At the HSE06 level, a near-interface Si-O bond (regular, non-defective) in the SiO$_2$/Si$_{0.5}$Ge$_{0.5}$(001) stack, Si$_{0.5}$Ge$_{0.5}$ strained to Si (0.8 Å into the amorphous SiO2 from interface 1, total charge 0, reaction: among the atoms of Si-O + H2O, a step that breaks O-H and forms Si-O, Si-O and O-H) (remark: one path at one site in one model; a more direct path may be much lower; not checked against measurements) shows an energy of the transition state relative to the neutral site alone and H2O in the gas of 2.12 eV.